compound; space group; system; functional; result
K2PbZrSe4; No. 10; silver incorporated on the potassium sublattice (site 1 of 2), 1 in 8; DFT (PBEsol); substitutional energy 2.64 eV
PtNi2; -; film, in (010) orientation,, about 11 Å thick, with Pd for the outermost Ni; hybrid DFT (HSE06); calculated band gap 0.00 eV